formula, space group, case, functional, remark, result
(0001) surface of GaN with an Cl : top-Ga ratio of 3 : 4, -, "top Ga atom (originally bonded to 3 N and 2 Cl) carrying 1 Me2amd (the surface has 1 Cl fewer; Me2amd = N,N'-dimethylacetamidinate), 1.05 nm^2 surface supercell", r2SCAN+rVV10, the polar slab has an unscreened field, "Bader net atomic charge (NAC) of Ga 1.70 e; sum of the Bader charges of the ligands -0.44 e; Δz(Ga), outward positive 0.01 Å; minimum Ga-surface bond length 1.94 Å; number of surface bonds retained by the Ga atom 3"
GaF3(01-12) (5-fold-coordinated site), -, "top Ga atom (originally bonded to 5 F) carrying 1 acnac (the surface has 1 F fewer; acnac = 4-iminopent-2-en-2-olate), 2.01 nm^2 surface supercell", r2SCAN+rVV10, -, "Bader net atomic charge (NAC) of Ga 2.21 e; sum of the Bader charges of the ligands -0.45 e; Δz(Ga), outward positive 0.18 Å; minimum Ga-surface bond length 1.89 Å; number of surface bonds retained by the Ga atom 5"
ordered In0.25Al0.75P, P-43m, "Ga_Al center, alloy with an ordered atomic arrangement", r²SCAN, -, "net atomic charge of Ga from Bader analysis, defect charge state 0 0.93 e"